Calculated properties

Compound  Symmetry  System  Functional  Formation energy [eV per atom]  experimental value
Pt3SiY4  #26  -  DFT-r2SCAN  -1.21  -
1T-TaS2  P-3m1  -  r2SCAN+rVV10  -1.19  TaS2 (phase not stated): formation enthalpy = -84.6 kcal/mol (298 K)
manganese germanium diphosphide chalcopyrite  -  -  DFT-r2SCAN  -0.27  -
B4Lu3Y  #187  -  DFT-r2SCAN  -0.53  -
BCTh  #63  -  DFT-PBE  -0.43  -
FO4SSb  #2  -  r2SCAN+rVV10  -1.63  -
BNZn  #164  -  DFT-r2SCAN  -0.90  -
Br2InNa  #123  -  r2SCAN+rVV10  -1.18  -
Ba2CdO6W  #148  -  DFT-HSE06  -2.42  -
PbSb2O6-type strontium metaantimonate  -  -  DFT-r2SCAN  -2.08  -
Th2ReTc2Al  Cmcm  -  DFT-r2SCAN  -0.27  -
Be3P2SiZn2  #44  -  DFT-r2SCAN  -0.05  -
MnFeAs  F-43m  -  DFT-PBE  -0.10  -
CuN2Re  #194  NM calculation  DFT-r2SCAN  -0.17  -
Li4(O2)F3  R-3m  -  DFT-PBEsol  -2.29  -
CuLiO2  #92  -  r2SCAN+rVV10  -1.32  -
CsAlTe2  I-42d  -  DFT-HSE06  -0.93  -
ordered Ba0.5Sr0.5Pt  #187  -  DFT-r2SCAN  -0.88  -
Fe4Nb4Si7  #139  -  DFT-r2SCAN  -0.53  -
Zr3B4N  R-3m  -  DFT-r2SCAN  -1.25  -
Mo6S8Sc  #148  -  r2SCAN+rVV10  -1.00  -
FInNa2O2  #164  -  DFT-r2SCAN  -2.24  -
GeMoTc2  #225  -  DFT-r2SCAN  -0.10  -
NaCl-type potassium hydride  -  -  DFT-r2SCAN  -0.29  formation enthalpy = -57.9 kJ/mol (NaCl type, 298 K)